Mg2Si in Fm-3m, -2% biaxial strain in the (111) plane by DFT-HSE06 → theoretical Eg^dir 2.570 eV; vs expt.: unstrained Mg2Si (Fm-3m): smallest direct gap = 2.17 eV
tetragonal SbTe in I4/mmm by DFT-r2SCAN (remark: without LO-TO splitting) → ω_max(Γ) 138 cm-1
cubic BaPt₄In in F4̄3m by MS-PBEl → heat of formation -0.5 eV/atom
SrBeSbH in P3m1, -1.5% uniaxial strain along [0001] by DFT-r2SCAN → minimum optical phonon frequency ω_min at the Γ point (imaginary modes negative) 124.8 cm-1
orthorhombic In₄PBiSb₂ in Amm2 by DFT-HSE06 → bulk modulus B 46 GPa
WSTe in R3m, -1% biaxial strain in the (0001) plane by SevenNet-0+D3(BJ) (machine-learned potential) → minimum optical phonon frequency ω_min at the Γ point (imaginary modes negative) 26.56 cm-1
hexagonal Ti₄AlC₂S in P6̄m2 by WC → theoretical energy band gap 0.0 eV
rhombohedral ordered Mg₀.₇₅Hg₀.₂₅Se in R3̄m by DFT-r2SCAN → heat of formation -1.1 eV/atom